Calculated properties

According to SevenNet-0 (machine-learned potential), Ge3Si3N8 (space group R-3m) has an elastic constant C44 of 134.8 GPa.